a-SiO2 with a surface OH coverage of 4.1 per nm², reaction O-H* + MoCp2H2 → O-MoH(C5H5)2* + H2 (MoCp2H2 = bis(cyclopentadienyl)dihydridomolybdenum) at a full inhibitor layer of (dimethylamino)trimethylsilane (bound by SiMe3(NMe2) + H* → SiC3H9* + C2H7N; 2.8 per nm²), 1.45 nm² cell
functional: optB88-vdW//r2SCAN+rVV10
remark: not checked against measurements; one patch of a glass that a learned potential made; the slab has a lower form
reaction energy to the adsorbed products, relative to the separated reactants: 1.46 eV
ΔE_rxn (separated reactants → separated products): 1.30 eV

amorphous InGaZnO4 (cooled at 270 K/ps), O atom (bonded to 1 In, 1 Ga and 2 Zn; 3.16 Å from the defect) at interstitial H (charge -1; as H on metal; nearest metals Zn at 1.6 Å, Zn at 2.0 Å, In at 2.7 Å, Ga at 2.8 Å and Zn at 3.1 Å)
functional: LAK on r2SCAN geometries
remark: such values missed their lab check; a learned potential made the glass; usually not the lowest form at this charge; includes a lasting rearrangement of the glass
oxygen-17 quadrupolar coupling C_Q: 2.23 MHz

reaction RuO(EtCp)* → Ru(EtCp)* + O* on Ru(10-11)
functional: RPBE//rev-vdW-DF2
activation energy from the adsorbed reactant: 0.13 eV

dimerized Si(100)-(2×1) surface saturated with one Cl atom per dimer atom, reaction HfCl4 → HfCl3* + Cl* (opening one of the surface's Si-Si bonds), 1.18 nm² cell
functional: ωB97M-V//r2SCAN+rVV10
remark: r2SCAN+rVV10 missed its lab check on barriers; a higher saddle may lie on the way; a lower path may exist; the saddle covers only part of the step
energy barrier with respect to the adsorbed state: 2.17 eV
transition-state energy relative to the separated reactants: 1.78 eV

free-standing rhombohedral (R3) HfO2(111) slab with 5 cation layers, indexed on a 5.1 × 5.1 × 5.1 Å cell, with 1 × (OH⁻ added on the positive face and H⁺ added on the negative face) per 44 Å² cell, faces named by its polarization as cut
functional: r2SCAN on r2SCAN+rVV10 geometries
remark: not checked against measurements
E_rel of the parent crystal (reference: bulk monoclinic P21/c): 203.7 meV per cation

CHC adsorbed on Si-terminated tetragonal MoSi2(112)
functional: rev-vdW-DF2
net adsorbate charge (Bader partitioning of the electron density): -2.29 e
adsorption-induced work function shift Δφ for a surface area of 1.24 nm² per adsorbate: -0.03 eV
highest adsorbate normal-mode frequency (harmonic approximation): 3001 cm^-1

surface reaction CHCHC_ads → CHC_ads + CH_ads on RuAl(100), Al termination
functional: r2SCAN+rVV10//rev-vdW-DF2
remark: the same calculation in rev-vdW-DF2 missed its lab check
activation energy from the adsorbed reactant: 1.67 eV

sapphire (aluminum oxide), substitutional C on the O site (C_O), charge 0, spin 1, about C2 symmetry
functional: DFT-HSE06
integrated spin density summed over all Al sites: 0.20 electrons
integrated spin density summed over all C sites: 1.43 electrons
integrated spin density summed over all O sites: 0.36 electrons

amorphous Si3N4 surface with 4.3 NH2 and 4.3 NH groups per nm², Mg atom (bonded to 6 C, and to 2 N of the surface) of intact adsorbed MgCp2, coverage 0.86 per nm²
functional: PBEsol ΔSCF on r2SCAN+rVV10 geometries
remark: its lab check passed, but had no case like this; one small patch, and a learned potential made the glass; the surface is metastable, as it has a lower form; partly dissociated, with a bond stretched by over 18%; its calibration, in a metal, may not carry over
EB(Mg 2p3/2) (adsorbate-free surface E_vac = 0, calibrated to one experimental line): 54.01 eV

the reaction Mo(CH2CHCH2)* → Mo(CH2CCH2)* + H* on Mo(321)
functional: optB88-vdW//rev-vdW-DF2
remark: this method puts whole depositions too far uphill
energy change of the surface reaction, each species adsorbed on its own: -0.12 eV

clean TiN(100) surface, reaction C5H13O2Si* → C3H7* + C2H6O2Si* at a full inhibitor layer of trimethoxy(propyl)silane (bound by Si(nPr)(OMe)3 → SiC5H13O2* + CH3O*; 1.7 per nm²), 1.78 nm² cell
functional: transition-state theory on r2SCAN+rVV10
remark: this method missed its lab check on layers' densities and losses; an unconfirmed saddle; the product can fall back, so it assumes a further step that takes 1 s; the products may lie far above their lowest places; the saddle may be that of another motion; with estimated vibrations
log10 of the net turnover frequency in s⁻¹ at 150 °C, neglecting competing reactions: -19.1
log10 of the net turnover frequency in s⁻¹ at 250 °C, neglecting competing reactions: -15.4
log10 of the net turnover frequency in s⁻¹ at 350 °C, neglecting competing reactions: -13.0
log10 of the net turnover frequency in s⁻¹ at 450 °C, neglecting competing reactions: -11.2

gas-phase dipolar dissociation e⁻ + InCl2(OH2) → InCl2⁻ + H2O⁺ + e⁻
functional: PBE0-D3(BJ)//ωB97X-D3(BJ)
remark: not checked against measurements
minimum energy thermochemically required for the reaction at 0 K: 9.78 eV

amorphous In-Ga-Zn oxide (In:Ga:Zn = 4:2:3), O atom (bonded to 3 In and 1 Zn; 3.80 Å from the defect) at interstitial H (charge -1; as a hydroxyl; nearest metals Zn at 2.5 Å, In at 2.5 Å, In at 2.5 Å, In at 2.7 Å and Zn at 2.9 Å)
functional: DFT-r2SCAN
remark: not checked against measurements; a learned potential made the glass; it may ionize in a larger cell; metals trap two of the electrons, and in HSE06 such forms are almost never as stable as charge +1; without the cell's charged background, about 0.2 eV higher per unit of positive charge; with the core hole its sign may differ
ΔEB(O 1s, initial state) with respect to the pristine-film O average: 0.13 eV
O 1s binding energy shift without final-state effects, relative to the same atom in the absence of the defect: -0.02 eV

bare NiAl(110), C atom (bonded to 3 H and N; one of 2 alike) of intact adsorbed HNMe2, coverage 1.08 per nm²
functional: r2SCAN ΔSCF on r2SCAN+rVV10 geometries
remark: not checked against measurements; the hole is probably overscreened in this small cell
core-level C 1s binding-energy shift (relative to C bonded to 3 H and N in gaseous HNMe2, after adding the adsorbate-free surface's work function): -0.50 eV
final-state (screening) part of the C 1s shift (relative to C bonded to 3 H and N in gaseous HNMe2, after adding the adsorbate-free surface's work function): -2.22 eV

process SO2(g) + e⁻ → SO(g) + O⁺(g) + 2e⁻
functional: r2SCAN-D4//ωB97X-D3(BJ)
remark: not checked against measurements
minimum energy thermochemically required for the reaction at 0 K: 19.11 eV

(0001) slab in vacuum with 2 cation layers cleaved from bulk wurtzite GaN (space group P6_3mc), 2×2 cell, with 1 × (N³⁻ added on the positive face and N³⁻ taken off on the negative face) per 35 Å² cell, faces named by its polarization as cut
functional: one-shot HSE06 on r2SCAN+rVV10 orbitals and geometries
remark: not checked against measurements; the film left that phase as it relaxed, and what it became depends on the search; the phase may yet survive in DFT; rough, as the bare film leaves this phase
total-energy difference from the pristine slab per charge pair introduced at the surfaces (negative = stabilizing): 4.710 eV

wurtzite AlN with Mg on 16.7% of the cation sites and Ge on 16.7% of the cation sites, stress-free, one quasi-random Al32Mg8Ge8N48 cell
functional: DFT (LDA)
remark: not checked against measurements
lattice parameter a: 3.130 Å
cell parameter c: 5.018 Å

silicon oxidation by aqueous H2SO5 in the cluster approximation (Si-Si bond of SiH(SiH3)2-SiH3), 3 further explicit waters, etchant at 1 mol/L, its parts already together, one-step oxidation
functional: B3LYP-D4/C-PCM
remark: this method missed its lab check
free energy rise between the two structures that determine the ωB97M-V barrier (25 °C): 109.5 kJ mol⁻¹